First-principles data

Q: What does HSE06 give for Mo$_3$Co [Immm]?
A: The bulk modulus K is 248 GPa.

Task: estimate the rVV10 result for NiSbTe [P3m1].
Answer: electronic density of states near the Fermi level (within about 0.2 eV) 0.428 states/eV per atom and mean Fermi velocity ⟨v$_F$⟩ 7.194 10⁵ m/s

Task: estimate the r2SCAN result for MgLa [Imma].
Answer: resistivity ρ at 300 K 62.6 μΩ cm

Q: What does PET-OMat-S (machine-learned potential) give for SnSr$_2$Si$_2$ [P2/m]?
A: The maximum zone-centre vibrational frequency of the computational cell is 388.6 cm^-1.